[PBE+D4] Ga in I-43d, +1% biaxial strain in the (111) plane: electronic density of states near the Fermi level (within about 0.2 eV) = 0.394 states/eV per atom
[DFT (r2SCAN)] ReSSe, 2D slab: electronic density of states near the Fermi level (within about 0.2 eV) = 0.673 states/eV per atom
[AM05] ScNbSi4 in I4/mmm: electronic density of states near the Fermi level (within about 0.2 eV) = 0.538 states/eV per atom
[WC] γ-nickel: electronic density of states near the Fermi level (within about 0.2 eV) = 1.628 states/eV per atom, avg. Fermi velocity vF = 2.942 10⁵ m/s, spin polarization around the Fermi energy = -79.38 %, Voigt–Reuss–Hill shear modulus = 94.06 GPa, aggregate Young's modulus Y (VRH) = 245.9 GPa, elastic stiffness coefficient c11 = 284.6 GPa; vs observed: shear modulus = 75 GPa (fcc), Young's modulus = 207 GPa, C11 = 247 GPa (fcc)
[DFT (PBEsol)] WVO4 in Cmmm (remark: not the ground state): electronic density of states near the Fermi level (within about 0.2 eV) = 0.550 states/eV per atom, spin polarization around the Fermi energy = 16.61 %, maximum atom-resolved spin moment = 1.305 Bohr magnetons
[DFT (PBE)] W2GeSi3 in Amm2, -2.25% biaxial strain parallel to (001): electronic density of states near the Fermi level (within about 0.2 eV) = 0.137 states/eV per atom
[DFT (PBE)] CoNiGeSi in P21, -1.6% biaxial strain in the (001) plane: electronic density of states near the Fermi level (within about 0.2 eV) = 0.436 states/eV per atom, energy relative to the unstrained structure = 4.407 meV atom⁻¹, average in-plane stress (σxx + σyy)/2 (tensile > 0) = -3.895 GPa
[rSCAN] Ti3SeS2 in P-6m2, +1% [0001] uniaxial strain, lateral dimensions fixed (remark: doubtful): electronic density of states near the Fermi level (within about 0.2 eV) = 0.185 states/eV per atom
[DFT-LDA] SnReTe4 in P3m1: electronic density of states near the Fermi level (within about 0.2 eV) = 0.855 states/eV per atom
[optB88-vdW] AuAg7InSn in Pm, under uniaxial strain of +1.6% in the [001] direction: electronic density of states near the Fermi level (within about 0.2 eV) = 0.309 states/eV per atom
[DFT-LDA] TaRe2Mo2P5 in Amm2: electronic density of states near the Fermi level (within about 0.2 eV) = 0.528 states/eV per atom
[DFT (PBE)] LaRhSi3 in I4mm, +3.6% shear strain between [100] and [001]: electronic density of states near the Fermi level (within about 0.2 eV) = 0.354 states/eV per atom, energy relative to the unstrained structure = 4.832 meV atom⁻¹, shearing stress = 2.393 GPa
[DFT-LDA] hcp rhenium in P63/mmc, external pressure of 15 GPa: electronic density of states near the Fermi level (within about 0.2 eV) = 0.803 states/eV per atom, avg. Fermi velocity vF = 5.996 10⁵ m/s
[RPBE] copper indium ditelluride in R3m: electronic density of states near the Fermi level (within about 0.2 eV) = 0.118 states/eV per atom
[DFT-LDA] LuTi2S4I in P4/mmm: electronic density of states near the Fermi level (within about 0.2 eV) = 0.481 states/eV per atom
[SCAN] A15 V3Pb in Pm-3n: electronic density of states near the Fermi level (within about 0.2 eV) = 1.129 states/eV per atom